At the r2SCAN+D3(BJ) level, monoclinic Mo2ReS4Se2 [Cm] (at 4 GPa) shows a volume of 17 Å³/atom.
According to r²SCAN, orthorhombic PbAg2GeO4 [I222] has a calculated band gap of 1.0 eV.
According to MN12-SX, monoclinic SeTe [C2/m] (+2% biaxial strain in the (001) plane) has a density of states within about 0.2 eV of the Fermi level of 0.243 states/eV per atom and a mean Fermi velocity of 8.601 10⁵ m/s.
At the HISS level, monoclinic C7H4I2O [P2_1] shows a calculated band gap of 3.4 eV.
At the LDA level, trigonal VWIn [P3m1] (on the lattice of VWAl) shows a density of states within about 0.2 eV of the Fermi level of 0.288 states/eV per atom and a mean Fermi velocity of 4.888 10⁵ m/s.
At the LDA level, Ga2NSb [P3m1] (at 15 GPa) shows a volume of 16 Å³/atom.
According to PBEsol, Fe6Pt3PdNi2 [P4/mmm] has a transverse speed of sound in a polycrystal of 2.939 km/s and an elastic Debye temperature of 419.7 K.
According to r²SCAN, tetragonal Pd4NiAuIn6 [I4/mmm] has a bulk modulus of 123 GPa.
At the HSE06 level, monoclinic Rb2PbCd2Se4 [C2/m] shows a calculated smallest direct gap of 2.540 eV and a median energy of the optical transitions of 5.210 eV.
According to AM05, trigonal Sn3Pb2Si3 [P3m1] (at 4 GPa) has a calculated band gap of 0.0 eV.
At the WC level, rhombohedral RbScSSe [R3m] shows a calculated smallest direct gap of 2.158 eV.
According to r²SCAN, tetragonal CsTlRuBr6 [I-4m2] has a lattice constant a of 7.427 Å, a lattice constant c of 10.50 Å, a density of 5.261 g/cm³ and a mean distance to the nearest neighbour of 2.765 Å.
At the r2SCAN+D3(BJ)-ATM level, triclinic C6H12AgN2O8 [P-1] (+1.2% biaxial strain in the (001) plane) shows a density of states within about 0.4 eV of the Fermi level of 0.097 states/eV per atom.
At the rVV10 level, monoclinic C4O6 [P2_1/c] shows a volume of 11 Å³/atom.
At the PBEsol level, orthorhombic Ba2SrTi3O9 [Amm2] (-4.5% biaxial strain in the (010) plane) shows a longest distance from Ba to its first shell of neighbours of 2.923 Å and a strain normal to the (010) plane of 2.679 %.
At the r2SCAN+D3(BJ) level, orthorhombic C2N2S [Pbca] (+3% biaxial strain in the (100) plane, other dimensions held) shows a hole mass (harmonic mean over directions) of 5.075 m_e, an energy relative to the unstrained cell of 2.192 meV/atom and a mean in-plane stress, positive in tension of 0.623 GPa.